Simulation summary

Compound & Space group & Case & Functional & Remark & Result & observed \\
\hline
tetragonal Ag$_2$BaGe$_2$ & I4/mmm, no. 139 & +2.4% uniaxial strain parallel to [100] & r²SCAN+rVV10 & - & electronic density of states near the Fermi level (within about 0.2 eV) 0.363 states/eV per atom & - \\
C8H10P2 & P21/c & at 1 GPa & rVV10 & doubtful & hole eff. mass (directional harmonic avg.) 2.896 m_e & - \\
monoclinic MnZrO$_4$ & P2$_1$/c, no. 14 & - & DFT-r2SCAN & - & length of lattice vector a 5.505 Å; lattice parameter b 4.674 Å; c lattice constant 5.503 Å; crystallographic density D$_x$ 5.306 g cm⁻³; average nearest-neighbor distance 1.923 Å; β (conventional cell) 111.7 ° & - \\
cubic Kr (krypton) & Fm$\bar{3}$m, no. 225 & external pressure of 8 GPa & HSE06+D3 & doubtful & hole eff. mass (directional harmonic avg.) 0.945 m_e & - \\
Ta2W3 & R-3m & -1.5% uniaxial strain along [0001] & MACE-MPA-0 (machine-learned potential) & - & strain energy 3.347 meV/atom; uniaxial stress σ (positive in tension) -4.290 GPa & - \\
hexagonal MgIn$_2$S$_4$ (magnesium indium sulfide) & P6$_3$mc, no. 186 & - & rev-vdW-DF2 & - & crystallographic density D$_x$ 3.816 g cm⁻³; average nearest-neighbor distance 2.496 Å; length of lattice vector a 3.995 Å; c lattice constant 24.06 Å; mean distance between the magnesium site and the 4 closest atoms 2.441 Å & MgIn2S4 (spinel, Fd-3m): density = 4.132 g/cm³ (X-ray density) \\
tetragonal GaMnNi$_2$ & I4/mmm, no. 139 & - & PBEsol+SOC & doubtful: the average over energy may be far from the value at the Fermi level itself, and can even change the other way & electronic density of states near the Fermi level (within about 0.2 eV) 0.475 states/eV per atom & - \\
tetragonal AgGaSe$_2$ (AGSe) & P$\bar{4}$m2, no. 115 & - & PET-OMat-S (machine-learned potential) & - & relative energy vs. I$\bar{4}$2d ordering 28.12 meV/atom & - \\
Li9Mg2CoO3 & P-3m1 & - & DFT-HSE06 & - & electronic density of states near the Fermi level (within about 0.4 eV) 0.273 states/eV per atom; near-E$_F$ spin polarization -13.74 %; largest atomic spin magnetic moment 1.979 μ_B & - \\
cubic perovskite calcium manganate & - & - & SCAN+rVV10 & not the ground state & magnetic moment per atom 0.60 μ_B/atom & - \\
rhombohedral ZnBiPTe & R$\bar{3}$m, no. 166 & -0.5% (0001) biaxial strain & r²SCAN+D3(BJ) & - & theoretical band-gap energy 0.59 eV & - \\
trigonal Bi$_2$MgO$_6$ & P$\bar{3}$1m, no. 162 & - & vdW-DF2 & - & mean atomic volume 14.0 Å^3/atom & - \\